compound  system  functional  remark  QCC C_Q for Zn-67 [MHz]
a-Ga-Zn-O (cation ratio Ga:Zn = 1:5)  Zn atom (bonded to 4 O at 1.96 to 2.06 Å) (the 3rd highest in coupling of 3 such), defect-free, melt-quenched sample 4  r²SCAN with semicore states  such values missed their lab check; a learned potential made the glass  13.1